Simulation summary

compound; symmetry; system; theory; remark; highest Γ-point phonon frequency [cm-1]
AsAuBa2; R-3m; -; DFT-PBEsol; without LO-TO splitting; 122
Cu3S2Tl; P-3m1; -; PET-OMAD-S (machine-learned potential); without LO-TO splitting; 426
CsGe2KPd; P-6m2; +1% biaxial strain in the (10-10) plane; PET-OMAD-S (machine-learned potential); without LO-TO splitting; 357
PtTi2; I4/mmm; -; GAM; without LO-TO splitting; 329